{"formula": "K3NbO4", "sg": "I4/mmm", "xc": "optB88-vdW", "computed energy gap [eV]": 0.76}
{"formula": "BaHfV2O8", "sg": "P-3m1", "xc": "hybrid DFT (HSE06)", "computed energy gap [eV]": 4.78}
{"formula": "AgAsSe", "sg": "Pnma", "xc": "hybrid DFT (HSE06)", "computed energy gap [eV]": 0.00}
{"formula": "TaTi3C2N2", "sg": "P4/mmm", "xc": "SCAN", "computed energy gap [eV]": 0.00}
{"formula": "SrAcAlO4", "sg": "I4mm", "xc": "DD-RSH-CAM", "computed energy gap [eV]": 6.12}
{"formula": "rock-salt SnTe", "sg": "Fm-3m", "case": "-0.75% axial strain in the [001] direction", "xc": "DFT (r2SCAN)", "remark": "doubtful: so small a gap may close between the k-points", "computed energy gap [eV]": 0.07, "experiment": "unstrained SnTe (Fm-3m): band gap = 0.18 eV"}
{"formula": "ordered Cs0.5Li0.5AgBr2", "sg": "I222", "xc": "mBEEF", "computed energy gap [eV]": 2.81}
{"formula": "CsK2Cu3As2", "sg": "R-3m", "xc": "hybrid DFT (HSE06)", "computed energy gap [eV]": 1.99}
{"formula": "ZnGa2O4 spinel", "case": "+3% axial strain in the [110] direction", "xc": "B1WC", "computed energy gap [eV]": 3.93}
{"formula": "WCo3Al2", "sg": "P4/mmm", "case": "+0.75% biaxial strain in the (001) plane", "xc": "hybrid DFT (HSE06)", "computed energy gap [eV]": 0.00}
{"formula": "ordered In0.2Ga0.8P0.6Sb0.4", "sg": "R3m", "case": "ε_biax = +3% in the (0001) plane, all other strains zero", "xc": "DFT (r2SCAN)", "computed energy gap [eV]": 0.00}
{"formula": "KRbMg3GeP4", "sg": "P2", "case": "+1.2% uniaxial strain along [001]", "xc": "hybrid DFT (HSE06)", "computed energy gap [eV]": 1.65}
{"formula": "IrSbTe", "sg": "P213", "xc": "hybrid DFT (HSE06)", "computed energy gap [eV]": 1.23}
{"formula": "CoNiSi2", "sg": "Pmn21", "xc": "MS-PBEl", "computed energy gap [eV]": 0.00}
{"formula": "Li3ReO4", "sg": "I-42m", "case": "pressurized to 10 GPa", "xc": "hybrid DFT (HSE06)", "computed energy gap [eV]": 1.75}
{"formula": "TaPtGe", "sg": "P21/m", "xc": "BEEF-vdW", "computed energy gap [eV]": 0.00}
{"formula": "RbNaCdSe2", "sg": "I-4m2", "xc": "TPSS", "computed energy gap [eV]": 1.31}
{"formula": "V2O5", "sg": "P-1", "case": "pressurized to 12 GPa", "xc": "evGW0@r2SCAN", "computed energy gap [eV]": 3.09, "experiment": "V2O5 (Pmmn) at ambient pressure: band gap = 2.2 eV (indirect)"}
{"formula": "WTiMo2Te8", "sg": "Pmm2", "case": "at 0.5 GPa", "xc": "HSE03+SOC", "computed energy gap [eV]": 0.00}
{"formula": "TaMo4", "sg": "I4/m", "case": "+1.2% biaxial strain in the (001) plane", "xc": "hybrid DFT (HSE06)", "computed energy gap [eV]": 0.00}
{"formula": "ordered Mg0.5Zn0.5O", "sg": "R3m", "case": "pressurized to 5 GPa", "xc": "DD-RSH-CAM", "computed energy gap [eV]": 5.18, "experiment": "Mg0.5Zn0.5O (alloy): band gap = 4.5 eV (film, metastable solid solution)"}
{"formula": "Ru6GeSi2", "sg": "P-62m", "case": "on the lattice of Pd6GeSi2", "xc": "HISS", "remark": "doubtful: the cell isn't fully relaxed", "computed energy gap [eV]": 0.00}
{"formula": "CaAlInO4", "sg": "P21/m", "xc": "DFT (r2SCAN)", "computed energy gap [eV]": 3.50}
{"formula": "LaPbSbO6", "sg": "P312", "xc": "DD-r2SCANH", "computed energy gap [eV]": 4.70}